Computed values

Calculations on the tin vanadium oxide SnV₃O₉ (space group P1̄) (temperature: 300) with Boltzmann equation in the hybrid HSE06 yield a mean width of the phonons, as a share of their frequency, in HSE06 at 300 K of 2.1 % and a share of the lattice thermal conductivity that is tunnelling between modes at 300 K by the Boltzmann equation in HSE06 of 10.28 %.